Calculated properties

1. perfect crystal of fluorite CoSi2, uniaxial tensile strain perpendicular to (111) at 0 K, no Poisson contraction or shear, minimal cell precluding slip, positive in tension: PBEsol σ_nn(ε = 18%) 28.8 GPa, σ_nn(ε = 21%) 31.7 GPa, σ_nn(ε = 24%) 33.6 GPa, σ_nn(ε = 25.5%) 33.9 GPa, σ_nn(ε = 26.25%) 33.8 GPa, σ_nn(ε = 27%) 33.4 GPa
2. interstitially dissolved N at the Σ5 (310)[001] symmetric tilt GB of fcc Cu, 1 N atom per 0.20 nm² of GB, loaded normal to the GB at 0 K, lateral dimensions fixed, 40-site bicrystal, minimum width 3.6 Å, GB spacing 12 Å, strain relative to the clean bicrystal length, tension positive: PBEsol (remark: not fully relaxed) σ_nn(ε = 18%) 9.7 GPa
3. the (11-21)[1-100] symmetric tilt grain boundary in hcp Ti, pulled along its normal at 0 K with the lateral lattice held, 36-site bicrystal 5.1 Å across at its narrowest with boundaries 13 Å apart, 520 eV cutoff, strain counted from the clean bicrystal's length, tension positive: r2SCAN (remark: a lower structure of the boundary may exist; the cell's two boundaries interact) σ_nn(ε = 30%) 18.0 GPa, σ_nn(ε = 33%) 18.5 GPa